Q: What does r²SCAN+rVV10 give for monoclinic barium trifluoromethanesulfonate (BaC2S2O6F6) [C2/c, no. 15]?
A: The B/G ratio is 1.58, the longitudinal wave velocity is 3.11 km/s, the v_t is 1.82 km/s, the mean sound velocity v_m is 2.02 km/s, the Debye temperature T_D is 252 K and the minimum phonon thermal conductivity is 0.66 W/m·K.

Task: estimate the DFT (r2SCAN) result for rhombohedral SrMg2Pd2Sn2 [R-3m, no. 166].
Answer: ρλ along the worst axis 71.6 ×10⁻¹⁶ Ω m²

Task: estimate the DFT (r2SCAN) result for orthorhombic ZrCu6Al6 [Immm, no. 71].
Answer: 4d orbital population per Zr atom (occupied states) 3.4, band center ε_4d − E_F of occupied Zr states -2.18 eV, 3d orbital population per Cu atom (occupied states) 9.7, band center ε_3d − E_F of occupied Cu states -3.87 eV, 3p orbital population per Al atom (occupied states) 2.5 and band center ε_3p − E_F of occupied Al states -3.96 eV

Q: What does DFT (r2SCAN) give for tetragonal La2Pd3SnGe4 [P-4m2, no. 115]?
A: The reflectance dip wavelength is 710 nm and the R_min at the reflectivity dip is 52 %.

Task: estimate the DFT (r2SCAN) result for monoclinic YFe11Si [C2/m, no. 12].
Answer: mean atoms-in-molecules (AIM) charge on Y 1.68 e, mean atoms-in-molecules (AIM) charge on Fe -0.10 e and mean atoms-in-molecules (AIM) charge on Si -0.57 e

Q: What does r²SCAN+rVV10 give for triclinic Y5GaS9 [P-1, no. 2]?
A: The principal component of the electric field gradient at the gallium site is -2.98 ×10²¹ V/m², the EFG asymmetry parameter η at the Ga site is 0.12, the magnitude of e²qQ/h at the Ga site is 12.3 MHz and the highest zero-field quadrupole resonance frequency of the Ga nuclei is 6.17 MHz.

Task: estimate the DFT (r2SCAN) result for orthorhombic sodium hyperoxide (NaO2) [Pbca, no. 61].
Answer: E_f -0.9 eV/atom
In experiments on NaO2 (Fm-3m), the formation enthalpy is -259 kJ/mol (298 K).

Task: estimate the r²SCAN+rVV10 result for C8H20F4O4Te [P21].
Answer: 5s orbital population per Te atom (occupied states) 1.6, occupied Te 5s band center relative to the valence band maximum -8.35 eV, 5p orbital population per Te atom (occupied states) 1.5, occupied Te 5p band center relative to the valence band maximum -5.24 eV, 2p orbital population per F atom (occupied states) 5.6 and occupied F 2p band center relative to the valence band maximum -3.75 eV

Task: estimate the r²SCAN+SOC result for monoclinic CuPd3O8 [C2/m, no. 12].
Answer: local orbital moment on Cu with [1 0 0.88] as the spin quantisation axis 0.012 Bohr magnetons and Cu orbital moment for magnetization along the b axis 0.030 Bohr magnetons

Q: What does r²SCAN+rVV10 give for Cs2HgNpCl6 [Pmmn]?
A: The minimum neptunium–chlorine bond distance d_min is 2.59 angstrom, the minimum mercury–chlorine bond distance d_min is 3.38 angstrom and the minimum cesium–chlorine bond distance d_min is 3.50 angstrom.

Task: estimate the DFT (r2SCAN) result for orthorhombic HfTe [Pnma, no. 62].
Answer: single-crystal elastic constant C11 136 GPa, single-crystal elastic constant C12 79.5 GPa, single-crystal elastic constant C13 77.8 GPa, single-crystal elastic constant C22 142 GPa, single-crystal elastic constant C23 57.7 GPa and single-crystal elastic constant C33 169 GPa

Task: estimate the hybrid DFT (HSE06) result for monoclinic SrY2F8 [C2/m, no. 12].
Answer: calculated bandgap 9.4 eV

Q: What does r²SCAN+U give for triclinic MgV2O2F6 [P1, no. 1]?
A: The electron effective mass along a is 0.72 m_0 and the electron effective mass at 3° from the b axis is 5.0 m_0.

Q: What does hybrid DFT (HSE06) give for monoclinic La2NiAlO6 [C2/m, no. 12]?
A: The calculated min. direct gap is 2.24 eV.

Task: estimate the DFT (r2SCAN) result for orthorhombic Ag2SbAsSe4 [Imma, no. 74].
Answer: density of states at the Fermi level with spin-orbit coupling 0.09 per eV per atom

Q: What does r²SCAN+U shifted to the HSE06 gap give for orthorhombic Mn(HF2)2 [Fddd, no. 70]?
A: The n_∞ is 1.45, the optical permittivity ε_opt is 2.11, the n at 589 nm is 1.46, the birefringence in the long-wavelength limit is 0.061, the birefringence Δn at 589 nm is 0.062 and the Abbe coefficient is 98.